* gas-phase dissociative electron attachment e⁻ + MoCl(NCMe)2 → Mo(NCMe)2⁻ + Cl, NCMe: acetonitrile: ωB97M-V//ωB97X-D3(BJ) (remark: not checked against measurements; spin-contaminated) 0 K thermochemical threshold energy 4.01 eV
* a-InGaZnO (In:Ga:Zn = 2:1:1), 11 O atoms (those within 4 Å of the defect) at interstitial H (charge -1; as H on metal; nearest metals Zn at 1.6 Å, Zn at 1.7 Å, In at 2.6 Å, Ga at 2.9 Å and Zn at 3.2 Å): r2SCAN (remark: not checked against measurements; a learned potential made the glass; usually not the lowest form at this charge; includes a lasting rearrangement of the glass; without the cell's charged background, about 0.2 eV higher per unit of positive charge) mean O 1s binding energy shift in the initial-state approximation, relative to the same atoms without the defect -0.04 eV
* a free-standing (111) film of 5 cation layers cut from cubic P-43m ZrO2, with 2 × (O replaced by 2 F) on each face per 45 Å² cell: r²SCAN on r²SCAN+rVV10 geometries (remark: not checked against measurements; the film left that phase as it relaxed, and what it became depends on the search; the bare film was held to its symmetry) total-energy change per oxygen atom of the bare film replaced by 2 F, with uptake of HF and release of H₂O (exothermic if negative) -2.314 eV
* α-cristobalite SiO₂(101) with 4.9 Q3 silanols (single Si-OH) per nm², reaction Zr-O-H* + HfCl4 → Zr-O-HfCl3* + HCl (next cycle's ligand exchange; following O-H* + ZrCl4 → O-ZrCl3* + HCl and then O-ZrCl3* + H2O → O-ZrCl2(OH)* + HCl and then O-ZrCl2(OH)* + H2O → O-ZrCl(OH)2* + HCl and then O-ZrCl(OH)2* + H2O → O-Zr(OH)3* + HCl; the grafted Zr is bonded to one O and one OH of the surface), 1.63 nm² simulation cell: r²SCAN+rVV10 d(H–Cl) at the TS (bond formed) 1.33 Å, d(Hf–O) at the TS (bond formed) 2.13 Å, TS bond length of the O–H bond that is cleaved 1.79 Å, TS bond length of the Hf–Cl bond that is cleaved 2.75 Å, lower bound on ν‡ (imaginary mode, absolute value) 136 cm⁻¹
* clean Mo(110) single-crystal surface, ordered monolayer of the phosphonic acid C12H24F3O3P (R-PO(OH)2 → RPO3H* + ½ H2, R = 12,12,12-trifluorododecyl), 4.77 × 10¹⁴ molecules/cm², 1 per cell: BEEF-vdW on rev-vdW-DF2 geometries (remark: this kind of calculation missed its lab check; such changes were mostly too negative) WF shift vs. uncoated substrate -1.01 eV
* a-HfO₂ on a-In₃GaZn₂O₈, O atom (bonded to 3 Hf at 1.99 to 2.61 Å and 1 Ag at 2.35 Å; bonded to the added Ag; 1.2 Å into the amorphous HfO2 from the interface) at interstitial Ag (charge +1; 0.5 Å into the amorphous In3GaZn2O8 from the interface) in a stack: HSE06 ΔSCF (remark: atoms' shifts narrowly missed their lab check; one small model of the interface; includes a wider rearrangement of the stack; atoms move off their sites; includes this model's interface dipole) O 1s core-level shift with respect to the mean binding energy in the interior of a-In₃GaZn₂O₈ without the defect 0.00 eV
* gas-phase dissociative ionization e⁻ + MoCpF → MoF⁺ + Cp + 2 e⁻: PBE0-D3(BJ)//ωB97X-D3(BJ) (remark: not checked against measurements) 0 K thermochemical threshold energy 11.96 eV
* Si, substitutional Au complexed with substitutional C (Au(Si)–C(Si)), charge 0, spin 1/2, about Cs symmetry, nucleus: Si with 4 Si at 2.35 to 2.38 Å, 5.86 Å from the atom with the most spin, mean of 2 alike: PBEsol on HSE06 geometries (remark: the isotropic part lacks core polarization) ²⁹Si isotropic hf coupling (Axx + Ayy + Azz)/3 -18.2 MHz, axial component b of the ²⁹Si hyperfine tensor (A∥ = a + 2b) -3.73 MHz
* the aqueous cleavage of the Si-O bond of Si(CH3)3-OSi(OH)3 (a cluster model of a silylated oxide or low-k film) by F⁻, 3 further explicit waters, etchant at 1 mol/L, associative path: ωB97M-V/C-PCM//B3LYP-D4 (remark: this method missed its lab check) complexation free energy at 25 °C (reactant complex minus separated reactants) 16.0 kJ/mol, relative Gibbs energy of TS1 (Si-F formation, 25 °C, separated reactants taken as zero) 86.9 kJ/mol, Gibbs energy of the addition intermediate at 25 °C measured from the isolated reactants 72.9 kJ/mol, free energy of the second transition state (Si–O bond breaking) relative to the isolated reactants at 25 °C 79.3 kJ/mol, relative free energy of the product complex (PC) at 25 °C, with the sum of the isolated reactants set to zero 62.3 kJ/mol
* gaseous GaMe2(NHtBu): PBE0-D3(BJ) electric dipole moment 0.24 D, HOMO energy level -6.42 eV, theoretical HOMO–LUMO gap 6.04 eV, E_ZPE 551.2 kJ/mol, entropy at 298 K and standard pressure 462 J/(mol K), calculated harmonic wavenumber of the strongest IR absorption band 1273 cm⁻¹
* ZnInGaO₄ (R3m, rhombohedral), substitutional As on the In site (As(In)), ordered structure, neutral defects at 1 × 10²⁰ cm⁻³, 300 K, RTA: HSE06 (partly with r²SCAN force constants) + T-matrix and Boltzmann transport (remark: the same calculation in r2SCAN missed its lab check; the real, disordered material conducts heat much less well) frequency below which phonons contribute 50% of κL 1.5 THz, phonon MFP at 50% thermal conductivity accumulation 230 nm
* wurtzite Al0.67Sc0.33N with La on 16.7% of the cation sites, (0001) film at +3% biaxial strain, one quasi-random Al24Sc16La8N48 cell, uniform polarization reversal through the layered hexagonal structure: r²SCAN+rVV10 (remark: not checked against measurements) activation barrier for ferroelectric switching 143.5 meV per formula unit, energy of the switched state referenced to the as-built state, dopants staying on the same sites 10.7 meV per formula unit, spontaneous polarization Ps (half the switched charge along c) 77.4 μC cm⁻²
* thermal AB-cycle ALD of CoSi (A = CoCl₂, B = SiH₂I₂) on Co/Si-terminated CoSi(100), doses: 10 Pa for 2 s then 100 Pa for 10 s, with 5 s purges: a mean-field microkinetic model on optB88-vdW//rev-vdW-DF2 (worse than guessing on published processes) (remark: this model missed its lab check; growth from the precursor alone may be false; some by-products' volatility is assumed; self-limited growth, off the film's composition; the cycles swing, perhaps falsely, and their mean is taken) net areal density of Co atoms added per cycle at 100 °C 2.2 atoms/nm², net areal density of Si atoms added per cycle at 100 °C 4.3 atoms/nm²
* clean (111) facet of Cu, 1-octanethiol adsorbed, 1.48 nm² periodic slab model: r²SCAN+rVV10 dipole moment change per cell upon adsorption (positive end outward = positive) 0.73 e Å, work function change upon adsorption -0.90 eV, zero-point energy (ZPE) contribution to the adsorption energy -0.04 eV, entropy change upon adsorption within the harmonic approximation, T = 250 °C, p = 1 bar -211 J/(mol K)
* reaction TiBr₄(g) + Si₂Cl₆(g) → Ti(SiCl₃)Br₃(g) + SiBrCl₃(g): ωB97M-V//ωB97X-D3(BJ) transmission coefficient κ (Eckart tunneling, highest TS, 100 °C) 1, transmission coefficient κ (Eckart tunneling, highest TS, 200 °C) 1, transmission coefficient κ (Eckart tunneling, highest TS, 300 °C) 1, transmission coefficient κ (Eckart tunneling, highest TS, 400 °C) 1
* a-InGaZnO (In:Ga:Zn = 2:1:3), In atom (neighbours O at 2.11, 2.13, 2.16 and 2.18 Å; nearest metal Zn at 3.03 Å; 5.76 Å from the defect) at an O vacancy (charge +1; the missing O was bonded to 2 In, 1 Ga and 1 Zn; nearest metals In at 2.4 Å, In at 2.4 Å, Zn at 2.5 Å, Ga at 2.7 Å and Ga at 3.2 Å): r2SCAN (remark: a learned potential made the glass; it may ionize in a larger cell; this form is never the stable one in HSE06) s-orbital spin population in the atom's PAW sphere 0.054 electrons, p-orbital spin population in the atom's PAW sphere 0.042 electrons, d spin density integrated over the atom's PAW sphere 0.011 electrons